cleavage of CH3CH2CH2C* into CH3CH2CHC* and H* on the Al/Cu-terminated (101) surface of θ-phase CuAl2 | harmonic transition-state theory on r2SCAN+rVV10//rev-vdW-DF2 (remark: the same calculation in rev-vdW-DF2 missed its lab check on barriers) | log₁₀ of the forward rate constant kf (s⁻¹) at 200 °C: 5.5 | log₁₀ of the forward rate constant kf (s⁻¹) at 300 °C: 6.8 | log₁₀ of the forward rate constant kf (s⁻¹) at 400 °C: 7.8 | log10 of the site-normalized backward rate constant in s⁻¹ at unit coverages, 300 °C: 5.2
reactant-side complex (gas-phase ligand exchange, WH3(O)Cl + AlH3 → WH4(O) + AlH2Cl), singlet spin state | ωB97X-V | additional inter-reactant W–Al bond distance: 2.83 angstrom | Mayer bond index of the additional W–Al bond joining the two reactants: 0.23 | additional inter-reactant O–Al bond distance: 1.90 angstrom | Mayer bond index of the additional O–Al bond joining the two reactants: 0.60 | sum of Hirshfeld atomic charges Σq over the fragment from reactant 1: 0.01 e
aminated m-HfO2(001) surface with bridging NH2 and bridging OH coverages of 3.8 and 3.8 nm⁻², respectively, O atom (bonded to H and O; accepting an H bond from N, donating an H bond to O) of intact adsorbed H2O2, adsorbate coverage of 0.95 per nm² | PBEsol ΔSCF on r2SCAN+rVV10 geometries (remark: not checked against measurements; the surface is metastable, as it has a lower form; less sure, as electrons probably drifted into a level that the hole pulls down) | ΔBE(O 1s) vs. O bonded to H and O in H2O2(g): -3.32 eV
bond-breaking step that turns adsorbed RuO3 into adsorbed RuO2 plus oxygen adatom on Al/Ru-terminated RuAl(110) | optB88-vdW//rev-vdW-DF2 (remark: this method puts whole depositions too far uphill) | energy of reaction with all species adsorbed separately: -0.73 eV
hydroxylated β-Ga2O3(010) surface (5.8 terminal OH nm⁻², 5.8 bridging OH nm⁻²), reaction OH* + H2O2 → OOH* + H2O (surface group's replacement), A = 1.37 nm² per surface cell | RPBE//r2SCAN+rVV10 (remark: not checked against measurements; the path ends above the lowest product, and the step's own rise may be far lower) | effective energy barrier including the desorption step (largest climb from any state to any later state): 0.80 eV
monoclinic zirconia, Ti(Zr)-Ge(Zr) associate, charge 0, atom: O with 1 Ge at 1.89 Å and 2 Zr at 2.20 to 2.23 Å, 1.9 Å from the defect | PBEsol ΔSCF on r2SCAN geometries (remark: such values missed their lab check) | O 1s XPS chemical shift vs. the equivalent site in the defect-free crystal: -0.11 eV | O 1s core-level binding energy shift relative to the average over O sites in the perfect crystal: 0.12 eV
excess chlorine atom in a-Ti35Si22N43, in one cell, at the highest saddle of the easiest endless path, with nearby atoms Ti 2.37, Ti 2.38, N 2.42, N 2.42, Ti 2.44, N 2.49, Ti 2.55 Å away, without zero-point energy | RPBE on rescaled r2SCAN geometries (remark: not checked against measurements; a site's energy may be too low, if the glass itself settled; a most stable site has a host atom moved to another place, and a lower one may have been missed; for H in metallic glasses such barriers are mostly above the measured ones; a learned potential made the glass) | Ea for diffusion: 3.85 eV
pristine Ru(0001), surface Ru atom (bonded to 9 Ru, and to 2 C of the adsorbate; 0.1 Å above the adsorbate-free surface's top heavy atom; one of 2 alike) beside intact adsorbed (benzene)(1,3-cyclohexadiene)ruthenium, adsorbate coverage of 0.99 per nm² | PBEsol ΔSCF on r2SCAN+rVV10 geometries (remark: its lab check passed, but had no case like this; partly dissociated, with a bond stretched by over 18%) | Ru 3d5/2 BE (vs. EF, one-point calibration to experiment): 279.74 eV | ΔEB(Ru 3d5/2) relative to the substrate line: -0.25 eV
europium-doped tetragonal HfO2 (space group P42/nmc) with Eu on 18.8% of its cation sites and compensating vacancies on 4.69% of its O sites, fully relaxed, single Hf26Eu6O61 SQS | DFT-LDA (remark: the same calculation in r2SCAN+rVV10 missed its lab check; the tetragonal cell is distorted, and is tetragonal only on average; nearer to cubic than to tetragonal) | direction-averaged clamped-strain static permittivity: 24.8 | minimum principal value of the static relative permittivity tensor at fixed strain: 23.6 | intermediate principal static dielectric constant (strain-clamped): 24.3 | largest principal static relative permittivity ε^S: 26.4
gas-phase protolysis Sc(Me-amd)Cp2 + N2H4 → Sc(NH2NH)Cp2 + HMe-amd, HMe-amd: N,N'-dimethylacetamidine, Me-amd: N,N'-dimethylacetamidinate | ωB97M-V//ωB97X-D3(BJ) | Eckart-barrier tunneling enhancement factor at the highest saddle point at 100 °C: 1 | Eckart-barrier tunneling enhancement factor at the highest saddle point at 200 °C: 1 | Eckart-barrier tunneling enhancement factor at the highest saddle point at 300 °C: 1 | Eckart-barrier tunneling enhancement factor at the highest saddle point at 400 °C: 1
Y2Si2O7 (amorphous), reaction Y-O + NH3 → Y-NH2 + H-O of one molecule with one Y-O bond, one bond, 2.26 Å, low-TS and low-product site, attacked Y: 8 O, leaving O: 1 Si, 2 Y, at 98° and 141° to the bond | rev-vdW-DF2 on r2SCAN+rVV10 geometries (remark: barely checked against measurements; a learned potential made the glass; other bonds change too; probably about 0.2 eV too low, to judge by coupled cluster on molecules; the search is unsure in glasses with a metal; the attacked bond doesn't fully break) | E(TS) − E(free molecule) − E(empty glass): 0.15 eV | activation energy relative to the molecule's lowest-energy state next to the bond: 0.75 eV
Si [Fd-3m], Ir on Si's site at the perfect screw dislocation, Burgers vector 1/2⟨110⟩, line along ⟨110⟩, core structure: glide set, reconstructed with a double period, one defect per 15.4 Å of line | r2SCAN meta-GGA (remark: this method missed its lab check) | dislocation binding energy with the Fermi level at the middle of the band gap, positive if attractive, defect charge +1 in the bulk and -1 at the dislocation core: 0.82 eV | binding energy to the dislocation in charge state 0 (positive = attractive): 0.67 eV | binding energy to the dislocation in charge state -1 (positive = attractive): 1.25 eV
(0001) face of β-Si3N4 bearing 6.0 NH2 and 6.0 NH per 100 Å², reaction N-H* + Ta(NtBu)(NMe2)3 → N-Ta(NtBu)(NMe2)2* + HNMe2 (first ligand exchange), in-plane supercell area of 1.50 nm² | r2SCAN+rVV10 | ZPVE correction to ΔE‡ referenced to the adsorbed reactants: -0.12 eV | change in zero-point energy from the separated reactants to the transition state: -0.11 eV | zero-point energy correction to the adsorption energy before reaction: 0.01 eV | ZPE contribution to ΔE_rxn (separated products relative to separated reactants): 0.03 eV
In–As bond cleavage in In(OH)2(H2O)-AsH2 (a cluster model of InAs) by OH⁻ in aqueous solution, reactants plus 4 explicit H2O, etchant conc. 1 M, hydrolysis route | LC-ωPBE-D3(BJ)/SMD//B3LYP-D4 (remark: this method missed its lab check; includes the metal's uptake of water; the metal may hold too few waters) | G_rel of the reactant complex (RC) at 25 °C, with the infinitely separated reactants set to zero: -38.1 kJ/mol | Gibbs energy of the first transition state relative to the separated reactants, In-As breaks, 25 °C: 66.7 kJ/mol | ΔG_INT relative to infinitely separated reactants (bond cleaved, no new group besides water bound to the metal), 25 °C: 56.0 kJ/mol | free energy of the hydrogen-transfer transition state TS2 with respect to the isolated reactants at 25 °C: 66.9 kJ/mol | Gibbs free energy of the product complex relative to the separated reactants at 25 °C: 0.3 kJ/mol
α-quartz silica, C(Si)-Al(Si) associate, lowest formation energy configuration for each q | r2SCAN meta-GGA (remark: not checked against measurements) | (+/0) level relative to the valence band maximum: 0.03 eV | pressure derivative of the (+1/0) level position above the valence-band maximum: 8 meV/GPa | pressure derivative of the (+1/0) level depth below the conduction-band minimum: 85 meV/GPa
antipolar Pbca Hf0.5Zr0.5O2 (100) slab in vacuum (6 cation layers), Miller indices referred to a 10.0 × 5.2 × 5.1 Å cell, alternating Hf and Zr planes, 1 NH3 adsorbed per 27 Å² cell on each surface | one-shot HSE06 on r2SCAN+rVV10 orbitals and geometries (remark: this method missed its lab check; sensitive to the arrangement of H; the k-mesh can miss a band edge) | ionization energy (IE) from the bulk VBM to the mean vacuum level of the two faces: 6.54 eV
a-InGaO (In:Ga = 2:1), In atom (bonded to 6 O; 3.08 Å from the defect) at an O vacancy with one H 4.4 Å away (charge +1; as H on metal; the missing O was bonded to 1 In and 2 Ga; the metals nearest to the vacant site are Ga at 2.1 Å, Ga at 2.5 Å, In at 2.7 Å, In at 3.1 Å and Ga at 3.2 Å) | LAK on r2SCAN geometries (remark: such values missed their lab check, which had only other elements; a learned potential made the glass) | ¹¹⁵In C_Q: 268 MHz
the reaction Ni(tmeda)Cl2* → NiCl2* + tmeda* on Al-terminated Ni2Al3(10-11), tmeda: tetramethylethylenediamine | harmonic transition-state theory on RPBE//rev-vdW-DF2 (remark: may be bound too weakly, as this method favours another spin; it probably has a faster way to split; no saddle, and the path may rise further) | log₁₀ of the forward rate constant kf (s⁻¹) at 200 °C: 10.5 | log₁₀ of the forward rate constant kf (s⁻¹) at 300 °C: 10.9 | log₁₀ of the forward rate constant kf (s⁻¹) at 400 °C: 11.2 | log10 of the site-normalized backward rate constant in s⁻¹ at unit coverages, 300 °C: 7.5 | log10 of the reactive uptake coefficient per gas-surface collision at T = 300 °C: 0.0
V_Ga near the Al2O3/In0.5Ga0.5As(110) interface, 5.0 Å into the In0.5Ga0.5As from interface 1, the upper (110) face of In0.5Ga0.5As against Al2O3, site bonded to 4 As | TASK (remark: one site in one model; includes a wider rearrangement of the stack; the defect moves or rebonds away from this site; not converged with the cell's size; the same calculation in HSE06 missed its lab check) | E(+1/-3) − EV, with EV of In0.5Ga0.5As: 0.28 eV
Ir(C2H4)2(O2C5H7) adsorbed on Si-precovered Ir(211) at 2.2 Si nm⁻², 1.82 nm² cell, acac: acetylacetonate | rev-vdW-DF2 (remark: an adsorbed state may be short-lived) | shortest adsorbate-to-substrate Ir–Si bond distance: 2.35 angstrom | shortest Ir_ads–Ir_surf distance: 2.68 angstrom | shortest adsorbate-to-substrate C–Ir bond distance: 2.13 angstrom | shortest adsorbate-to-substrate O–Ir bond distance: 2.06 angstrom | r_max(Ir–C), adsorbate-internal bonds: 2.16 angstrom | largest C-C bond length inside the adsorbate: 1.52 angstrom
amorphous In-Ga-Zn-O (In:Ga:Zn = 5:1:3), O atom (bonded to 2 In and 1 Zn; 2.55 Å from the defect) at an O vacancy with one H 2.4 Å away (charge -1; as H on metal; the missing O was bonded to 2 In, 1 Ga and 1 Zn; the metals nearest to the vacant site are In at 1.5 Å, In at 1.8 Å, Zn at 2.6 Å, Ga at 2.9 Å and Zn at 3.7 Å) | HSE06 on r2SCAN geometries (remark: such values missed their lab check; a learned potential made the glass; it may ionize in a larger cell; metals trap two of the electrons, and in HSE06 such forms are almost never as stable as charge +1) | nuclear quadrupole coupling constant C_Q of ¹⁷O: 5.31 MHz
PdSi [Pnma], free-standing 0.61 nm thick (001) film, 8 atomic layers, both faces Si-terminated and cut 0.73 Å above the next Pd layer | PBEsol on rescaled r2SCAN geometries | g(EF), electronic density of states per atom at the Fermi level: 0.435 states/(eV atom)
a 6-layer stack of BN in Ab Ca Ab Bc Ab Bc stacking, sites lettered from the bottom, anions in capitals | rev-vdW-DF2 (remark: not checked against measurements; this method probably binds layers somewhat too strongly) | per-interface interlayer cohesive energy: 21.43 meV Å⁻²
reaction 2 WOCl4(g) + 3 HCHO(g) → W(s) + WO2Cl2(g) + 3 CO(g) + 6 HCl(g) | RPBE//rev-vdW-DF2 (remark: this method missed its lab check, putting depositions too far uphill) | ΔEel for the reaction: 2.50 eV | ΔG at 200 °C with each gas at 1 bar: -1.32 eV | ΔG at 300 °C with each gas at 1 bar: -2.00 eV | ΔG at 400 °C with each gas at 1 bar: -2.69 eV